| compound | space group | theory | result |
|---|---|---|---|
| Ga4CO4 | I-4 | DFT-PBEsol | isotropic shear modulus μ (Hill approximation) 50.83 GPa; E_VRH 131.4 GPa; single-crystal elastic constant C11 144.3 GPa; single-crystal elastic constant C12 79.59 GPa; single-crystal elastic constant C13 88.53 GPa |
| BaNa4Sb2 | R-3m, rhombohedral | PET-MAD-S 1.6 (machine-learned potential) | isotropic shear modulus μ (Hill approximation) 17.93 GPa; E_VRH 42.87 GPa; single-crystal elastic constant C11 55.28 GPa; single-crystal elastic constant C12 13.43 GPa; single-crystal elastic constant C13 9.48 GPa; single-crystal elastic constant C33 39.39 GPa |
| Ga2NSc4 | I4/mmm, tetragonal | PET-MAD-S 1.6 (machine-learned potential) | isotropic shear modulus μ (Hill approximation) 50.36 GPa; E_VRH 125.4 GPa; single-crystal elastic constant C11 175.1 GPa; single-crystal elastic constant C12 52.10 GPa; single-crystal elastic constant C13 40.06 GPa; single-crystal elastic constant C33 132.8 GPa |
| S3SeSi2 | C2, monoclinic | PET-OMAD-S (machine-learned potential) | isotropic shear modulus μ (Hill approximation) 18.53 GPa; E_VRH 45.05 GPa; largest normal-mode wavenumber at the simulation cell's Brillouin-zone center 530.0 cm^-1; mixing energy relative to SiS2 and SiSe2 in the I-42d structure 5.122 meV per atom; Voigt-Reuss-Hill Poisson ratio ν_VRH 0.216; longitudinal sound speed in the polycrystalline material 4.263 km s⁻¹ |